DFT results

| Formula | Space group | Case | Method | Defect formation enthalpy ΔHf [eV] |
|---|---|---|---|---|
| Pt1 Se6 Ti3 | R-3 | neutral Pt_{Ti} defect (site 2 of 2), 30-atom cell, from the pure elements | DFT-PBEsol | 3.25 |